{"formula": "MoNb4Ti2Hf (010)", "sg": "C2/m", "xc": "DFT-r2SCAN", "work function [eV]": 4.46}
{"formula": "SrHgZn4", "sg": "P-6m2", "case": "(11-22) surface", "xc": "DFT-r2SCAN", "work function [eV]": 3.60}